First-principles data

AgW5 [Cmmm] by DFT (PBEsol) => softest optical mode frequency at q = 0 (negative if unstable) 52.09 cm-1
BiSb3Sc6Te2 [C2] by r2SCAN meta-GGA => DOS within ~0.4 eV of EF 0.452 states/eV per atom, maximum zone-centre vibrational frequency of the computational cell 221.4 cm-1, E_mix (ref. Sc3Sb2Te and Sc3Bi2Te, both Immm) -0.082 meV/atom
Pb3SrTe4 [Cmmm] by PET-OMat-S (machine-learned potential) => bulk modulus K 36 GPa
CsK3Au2Sb2 [Pm] by MACE-MPA-0 (machine-learned potential) (remark: without LO-TO splitting) => top zone-centre optical mode 176 cm-1
ZrAuAl [P63mc] by DFT-LDA => enthalpy of formation -0.7 eV/atom
Al2BN3 [Cc] by r2SCAN meta-GGA => static dielectric constant κ 9
CsNaS2 [Imm2] by GAM => enthalpy of formation -0.7 eV/atom
KYLuF7 [Amm2] by DFT (PBEsol) => me* 0.58 m_e